Computed values

## elementary step N2O* → N2* + O* on O-covered Rh(111) with 9.9 preadsorbed O atoms per nm², 1.01 nm² surface supercell
r2SCAN+rVV10//rev-vdW-DF2 results
remark: not checked against measurements; the layer rearranges into a higher form than its reference, and a lower one may exist; the search may have missed a lower arrangement of the layer; the slab's lower magnetic state isn't used
ΔEr (each adsorbed species calculated separately): -1.50 eV

## cubic yttria (space group Ia-3, cubic), N substituting for O adjacent to Ca substituting for Y, lowest formation energy configuration for each q
DD-r2SCAN results
remark: not checked against measurements
relaxation volume of the defect with charge +1, electron chemical potential at the VBM: 3.9 Å³
relaxation volume for q = +1, EF at the CBM: 8.6 Å³

## zincblende zinc sulphide (space group F-43m, cubic), N substituting for S, chemical potentials referenced to the elemental phases
HSE06 results
remark: a lower state may be missing; not checked against measurements
midgap formation energy: 2.71 eV
defect charge state q (EF at midgap): -1 e
defect formation energy of the +2 charge state for EF at the valence band edge: 3.91 eV
defect formation energy of the -1 charge state for EF at the valence band edge: 4.40 eV

## β-silicon nitride, Ag substituting for Si, charge -2, spin 1/2, about Cs symmetry, nucleus: N with 2 Si at 1.63 to 1.64 Å and 1 Ag at 2.09 Å, 2.09 Å from the atom with the most spin, mean of 2 alike
HSE06 results
isotropic hyperfine parameter A_iso of ¹⁴N: 3.54 MHz
¹⁴N dipolar HFCC A_dip (A∥ = A_iso + 2A_dip): 2.34 MHz
¹⁴N NQCC: -0.90 MHz
quadrupolar asymmetry parameter ηQ: 0.79
Voronoi spin population of the atom: 0.042 electrons
net s-electron spin within the atom's projector augmented-wave sphere: 0.002 electrons

## monoclinic hafnia (space group P2_1/c, monoclinic), vacancy on the O sublattice adjacent to Ca substituting for Hf, O sublattice position coordinated by 3 Hf atoms, mean separation 2.08 Å, total spin magnetization 1 μB (charge state +1), 0 μB (charge state 0)
r²SCAN results
remark: one charge is never the lowest (negative U); one charge would lose its carrier to a band; this method missed its lab check
(+/0) defect level above the top of the valence band: -0.06 eV
(+/0) defect level below the bottom of the conduction band: 4.65 eV

## sinoite (disilicon dinitride oxide), vacancy on the Si sublattice adjacent to F substituting for O, charge -2, C1 symmetry, atom: the defect's F, with 1 Si as neighbours
HSE06 at r2SCAN's lattice results
ωE (stiffest axis, all other atoms clamped): 731 cm⁻¹

## gaseous HfCl3(NH3), name: amminetrichlorohafnium
binary-encounter-Bethe (BEB) theory on G0W0 levels//ωB97X-D3(BJ) results
remark: not checked against measurements
total electron-impact ionization cross section at 8 eV: 0.227 Å²
total electron-impact ionization cross section at 10 eV: 0.579 Å²
total electron-impact ionization cross section at 12 eV: 1.06 Å²
total electron-impact ionization cross section at 15 eV: 3.93 Å²
total electron-impact ionization cross section at 20 eV: 8.34 Å²
total electron-impact ionization cross section at 30 eV: 14.0 Å²

## the gas-phase protolysis Ni(CH2CHCH2)Cp + H2O2 → Ni(OOH)Cp + CH3CHCH2
ωB97M-V//ωB97X-D3(BJ) results
remark: this method missed its lab check on activation energies; part of the path wasn't followed, so the barrier may be higher
H(TS) − H(separated reactants) at 298 K on the singlet (S = 0) surface: 60.8 kJ mol⁻¹

## (101) surface of α-cristobalite SiO2 with 4.9 Q³ silanols/nm², band of the skeletal bend at CH bonded to two C and O (mixed with the skeletal bend at Hf bonded to five O; rock of CH3 bonded to C; the higher in wavenumber of 2 such; 4 modes per cell) at the reacting site after the step O-H* + Hf(OiPr)4 → O-Hf(OiPr)3* + iPrOH, 1.6 nm² supercell
r2SCAN+rVV10 results
remark: such values missed their lab check in r2SCAN+rVV10; the product may have lower forms
harmonic band position averaged over modes with intensities as weights: 465 cm⁻¹
harmonic frequency ω of the deuterated analog (D for H): 414 cm⁻¹

## amorphous In-Ga-Zn-O (In:Ga:Zn = 3:1:1), O atom (bonded to 1 In and 2 Ga; 2.83 Å from the defect) at an O vacancy holding one H (charge -1; as H on metal; the missing O was bonded to 3 In and 1 Zn; nearest metals In at 2.0 Å, Zn at 2.2 Å, In at 2.3 Å, In at 2.3 Å and Ga at 3.0 Å)
r²SCAN results
remark: such values missed their lab check; a learned potential made the glass; it may ionize in a larger cell; metals trap two of the electrons, and in HSE06 such forms are almost never as stable as charge +1; includes a lasting rearrangement of the glass
¹⁷O NMR quadrupolar coupling parameter C_Q: 4.49 MHz
ηQ: 0.27

## a-In-Zn-O (cation ratio In:Zn = 5:1), O atom (of a hydroxyl; neighbours Zn at 2.01 Å (which has 4 O), In at 2.17 Å (5 O); H at 0.968 Å; 0.97 Å from the defect) at interstitial H (charge +1; as a hydroxyl; nearest metals Zn at 2.4 Å, In at 2.7 Å, In at 2.8 Å, In at 3.0 Å and In at 3.5 Å), broadening width 1 eV, energies corrected to reproduce the experimental peak in ZnO
r2SCAN with half a core hole results
remark: not checked against measurements; a learned potential made the glass
X-ray absorption cross-section σ at O K-edge peak 1 of 2: 1.34 Mb
O K-edge absorption cross section at the 2nd of 2 peaks: 0.59 Mb

## aqueous reaction HOCl + H16OSi10 (SMILES O[Si]12[SiH2][SiH]3[SiH2][SiH]([SiH2][SiH]([SiH2]3)[SiH2]1)[SiH2]2) → HCl + H16O2Si10 (SMILES O[Si]12O[SiH2][SiH]3[SiH2][SiH]([SiH2][SiH]([SiH2]3)[SiH2]1)[SiH2]2), solutes in molecular (undissociated) form, 1 M in pure water, implicit solvation only
r2SCAN-D4/SMD//B3LYP-D4 results
remark: checked against only a few measurements
Gibbs free energy of reaction at 25 °C: -406.1 kJ mol⁻¹

## GaN(10-10) with NH2 and H coadsorbed one per site on all first-layer Ga and N atoms respectively, band of the rock of NH2 bonded to Ga (mixed with the wag of NH2 bonded to Ga and Hf; twist of NH2 bonded to Ga and Hf; the higher in wavenumber of 2 such; one mode per cell) at the reacting site after the step N-H* + HfCl4 → N-HfCl3* + HCl, 1.0 nm² supercell
r2SCAN+rVV10 results
remark: not checked against measurements; the product may have lower forms
out-of-plane IR intensity per cell: 4.4 km/mol

## hexagonal NbB2 (niobium diboride) (space group P6/mmm, hexagonal), interstitial F, minimum-energy position, CN = 1 (F–B), via dissociation of HF into dissolved F and free H2
RPBE on rescaled r2SCAN geometries results
remark: not checked against measurements; the real crystal is probably full of vacancies, unlike this ideal one
solution energy without ZPE correction: 6.49 eV
solution energy with zero-point vibrational energy (ZPVE) evaluated at the r2SCAN level: 6.47 eV

## H at a regular As–As bond near the interface of Al2O3 on In0.5Ga0.5As(001) with an As-terminated surface, 1.2 Å from interface 2 on the In0.5Ga0.5As side, bottom As-terminated In0.5Ga0.5As(001) surface in contact with Al2O3
r²SCAN results
remark: one site in one model; the passivant doesn't stay bonded at the defect; this method missed its lab check
As-H bond distance, charge state +1: 1.516 Å
harmonic ν(As-H) at charge state +1: 2157 cm⁻¹
anharmonic arsenic-hydrogen stretching wavenumber, charge +1: 2079 cm⁻¹
harmonic As-D stretching-mode wavenumber in the +1 charge state: 1536 cm⁻¹
anharmonic stretch wavenumber of the As-D bond, charge +1: 1496 cm⁻¹

## Al–P oxidation by H2O2(aq) in AlP modeled as the Al(OH)2(H2O)-PH2 cluster, with 3 extra water molecules treated explicitly, 1 mol L⁻¹ etchant, oxidation via a multistep mechanism
PBE0-D3(BJ)/SMD//B3LYP-D4 results
remark: this method missed its lab check; B3LYP-D4 and ωB97M-V disagree, so the saddle may be misplaced; the metal has fewer neighbors than in many solids, so may react far more easily than its film; the metal may hold too few waters; ωB97M-V's barriers on metals are below measured ones
Δ‡G at 25 °C (greatest increase from the reactants or any preceding local minimum): 55.2 kJ mol⁻¹
per-bond log10 TST rate (rate in s⁻¹) for 1 M etchant at T = 25 °C: 3.1

## orthorhombic Hf0.5Zr0.5O2(100) on amorphous SiO2, O atom (bonded to 2 Si at 1.62 to 1.64 Å with an angle of 114°; 2.5 Å from the defect's centre; 4.4 Å into the amorphous SiO2 from the interface) at an O vacancy (charge 0; 5.7 Å into the amorphous SiO2 from the interface) in a stack
r2SCAN ΔSCF on HSE06 geometries results
remark: atoms' shifts narrowly missed their lab check; one small model of the interface; the alloy is an ordered stand-in
O 1s binding energy shift with respect to the same atom without the defect: -0.36 eV

## Pt(CH2CHCH2)2 adsorbed on Pt(111)
r2SCAN+rVV10//rev-vdW-DF2 results
remark: the same calculation in rev-vdW-DF2 missed its lab check
E_ads (negative if bound): -3.84 eV
ΔEf (vs. Pt(s), CH4(g), H2(g)): 4.53 eV

## polar Pca2_1 Hf0.5Zr0.5O2(001) slab between two RuAl(110) electrodes held at the same potential, 8 cation planes thick, ordered alloy, CsCl-type RuAl strained to fit the film, abrupt single-domain model, polarization counted from cubic fluorite, with 1/2 O removed for each outermost cation at its top interface, polarized toward the top interface
PBEsol on r2SCAN+rVV10 geometries results
remark: not checked against measurements
Δ(E_CBM − EF) at the top interface relative to the stoichiometric termination: -0.04 eV

## amorphous In-Ga-Zn oxide (In:Ga:Zn = 1:3:2), Ga atom (bonded to 4 O; 3.55 Å from the defect) (the lower in coupling of 2 such) at interstitial H (charge +1; as a hydroxyl; nearest metals Zn at 2.4 Å, In at 2.5 Å, Zn at 2.6 Å, Ga at 2.8 Å and Zn at 3.5 Å)
LAK on r2SCAN geometries results
remark: such values missed their lab check; a learned potential made the glass; the sign means little, as η is near 1
nuclear quadrupole coupling constant C_Q of ⁷¹Ga: 5.5 MHz

## the reaction Ir(CH2CHCHCH2)Cp(g) + 2/3 O2(g) → Ir(s) + CpH(g) + 5/6 CH2CHCHCH2(g) + 2/3 CO2(g)
optB88-vdW//rev-vdW-DF2 results
remark: this method missed its lab check, putting depositions too far uphill
ΔEel for the reaction: -3.44 eV
reaction free energy at 200 °C with each gas at 1 bar: -4.19 eV
reaction free energy at 300 °C with each gas at 1 bar: -4.34 eV
reaction free energy at 400 °C with each gas at 1 bar: -4.49 eV

## Al(CH3)2Cl adsorbed on Al-terminated γ-TiAl(110) precovered with 3.7 CH3CH(CH3)O per nm², 1.37 nm² surface supercell
rev-vdW-DF2 results
remark: an adsorbed state may be short-lived; the search may have missed a lower arrangement of the layer
Al-C bond length of the adsorbed species: 1.95 Å
Al-Cl bond length of the adsorbed species: 2.14 Å

## individual zinc adatom on the surface of monolayer 1T-PtS2
rev-vdW-DF2 results
remark: the same calculation in r2SCAN+rVV10 missed its lab check on metal adatoms
adatom binding energy relative to the free atom (negative = bound): -0.198 eV

## cubic ordered Mg0.125Zn0.875Se (space group F-43m, cubic), Ru substituting for Mg, ordered alloy, chemical potentials referenced to the elemental phases
HSE06 results
remark: a hybrid suits this metal reservoir poorly; not checked against measurements
midgap formation energy: 3.81 eV
defect charge state q (EF at midgap): 0.00 e
defect formation energy of the +2 charge state for EF at the valence band edge: 2.40 eV
defect formation energy of the +1 charge state for EF at the valence band edge: 2.86 eV
defect formation energy of the 0 charge state for EF at the valence band edge: 3.81 eV
defect formation energy of the -1 charge state for EF at the valence band edge: 5.75 eV

## cubic ordered In0.25Al0.75P (space group P-43m, cubic), interstitial Na, ordered alloy, chemical potentials referenced to the elemental phases
rev-vdW-DF2 with HSE06 band edges results
remark: a lower state may be missing; not checked against measurements
midgap formation energy: 0.96 eV
defect charge state q (EF at midgap): 1 e

## germanium-silicon bond oxidation by an aqueous etchant of H2O2 plus HF in the GeH(SiH3)2-SiH3 cluster used to model SiGe, stepwise oxidation mechanism, with 3 additional explicit waters, etchant as a preformed complex at 1 M
PBE0-D3(BJ)/SMD//B3LYP-D4 results
remark: this method missed its lab check
complexation free energy at 25 °C (reactant complex minus separated reactants): 24.5 kJ mol⁻¹
Gibbs free energy of the intermediate (bond intact) relative to the separated reactants at 25 °C: 109.2 kJ mol⁻¹
Gibbs energy of the second transition state relative to the separated reactants (Ge-O forms, Ge-Si breaks, O-O breaks and 2 H transfers, 25 °C): 113.3 kJ/mol
product-complex free energy at 25 °C, referenced to the free reactants: -376.4 kJ mol⁻¹

## fifth transition state in the aqueous cleavage of the Ti-O bond of Ti(OSiH3)2(OH)-OSiH3 (a cluster model of a silicate of Ti) by H2O2 (keeping its O-O bond), 3 further explicit waters, etchant at 1 mol/L, a path on which the metal first binds the new group; at this point: Ti-O breaks
ωB97M-V/SMD//B3LYP-D4 results
Ti(central)–O(leaving) Wiberg index: 0.10
charge of the central Ti in Knizia's intrinsic atomic orbital scheme: 1.42 e
intrinsic atomic orbital (IAO) charge of the departing oxygen: -0.86 e

## polar orthorhombic (Pca21) Hf0.5Zr0.5O2 with uncompensated vacancies on 3.12% of the O sites, (111) film at +2% biaxial strain, one quasi-random Hf16Zr16O62 cell, uniform polarization reversal with the polar and spacer layers swapping roles
HSE06 on r2SCAN+rVV10 geometries results
remark: another path to the same state is lower
calculated energy gap (at the transition state): 2.02 eV

## 4H-SiC (space group P63mc), As on Si's site next to Mg on Si's site, 4H polytype, charge -1, C1 symmetry, local vibrational mode: the highest of 5, mostly of atoms other than the defect's Mg
r²SCAN results
remark: the structure may be metastable in r2SCAN; may lie within the host's longitudinal optical band
vibrational frequency in the harmonic approximation: 971 cm⁻¹

## atomic Al adsorbed on Al/Co-terminated CoAl(110) precovered with 14.3 Al per nm², 0.91 nm² cell
optB88-vdW//rev-vdW-DF2 results
remark: the same calculation in rev-vdW-DF2 missed its lab check on clean surfaces
formation energy relative to the Al bulk phase: 0.11 eV
adsorption energy penalty vs. the clean surface (positive = weaker binding): 0.71 eV

## MoOF4 adsorbed on Mo(110) with a precoverage of 3.6 C2H5 nm⁻², 1.12 nm² surface supercell
RPBE//rev-vdW-DF2 results
remark: the same calculation in rev-vdW-DF2 missed its lab check on clean surfaces; the layer rearranges into a higher form than its reference, and a lower one may exist; it may split as it lands
E_ads (negative if bound): -1.41 eV
adsorption energy penalty vs. the clean surface (positive = weaker binding): 0.60 eV

## monoclinic ZrO2 (space group P21/c), W on Zr's site, charge +1, spin 1/2, about C1 symmetry, nucleus: Zr with 7 O at 2.04 to 2.27 Å, 3.33 Å from the atom with the most spin
r2SCAN on HSE06 geometries results
remark: hardly checked against measurements for such a metal; the isotropic part is numerically unsure by about 3 MHz; the isotropic part lacks core polarization; in a test radical the isotropic part was over 25% off the all-electron value
⁹¹Zr isotropic hyperfine coupling constant: -4.60 MHz